formula & space group & case & method & result \\
\hline
CoNi2RuSi8 & R-3m, #166 & - & r2SCAN meta-GGA & average volume per atom 13 A^3/atom \\
ordered Ba0.5Ca1.5Rh3Cu & R3m, #160 & uniaxially strained by -2.4% along [0001] & r2SCAN meta-GGA & electronic DOS in a window of about ±0.4 eV centered on the Fermi energy 0.853 states/eV per atom; strain-induced change in total energy 4.213 meV atom⁻¹; uniaxial stress (tension positive) -3.240 GPa \\